First-principles data

According to r²SCAN, N on O's site in amorphous In-Ga oxide (In:Ga = 2:1) (charge 0, with N bonded to In at 2.19 Å, In at 2.21 Å, In at 2.25 Å, In at 2.37 Å) (remark: a learned potential made the glass) has a Bader effective charge of that N of -1.16 e. According to r²SCAN, a single N-for-O substitution in amorphous-phase InGaZnO4 (charge 0, with N bonded to Zn at 1.90 Å, In at 2.10 Å, In at 2.17 Å, In at 2.48 Å) (remark: a learned potential made the glass) has a Bader effective charge of that N of -1.17 e. According to r²SCAN, nitrogen substituting for oxygen in amorphous indium gallium zinc oxide (In:Ga:Zn = 5:1:3) (charge 0, with N bonded to Ga at 1.90 Å, In at 2.15 Å, In at 2.17 Å, In at 2.42 Å) (remark: a learned potential made the glass) has a Bader effective charge of that N of -1.23 e. At the r²SCAN level, nitrogen substituting for oxygen in amorphous indium zinc oxide with In:Zn = 2:1 (charge 0, with N bonded to In at 2.11 Å, In at 2.14 Å, In at 2.24 Å) (remark: a learned potential made the glass) shows a Bader effective charge of that N of -1.13 e. According to r²SCAN, nitrogen substituting for oxygen in amorphous indium gallium zinc oxide (In:Ga:Zn = 5:1:6) (charge 0, with N bonded to Zn at 1.93 Å, In at 2.07 Å, In at 2.12 Å) (remark: a learned potential made the glass) has a Bader effective charge of that N of -1.10 e. At the r²SCAN level, nitrogen substituting for oxygen in amorphous indium gallium zinc oxide (In:Ga:Zn = 10:1:1) (charge 0, with N bonded to In at 2.12 Å, In at 2.16 Å, In at 2.19 Å) (remark: a learned potential made the glass) shows a Bader effective charge of that N of -1.10 e.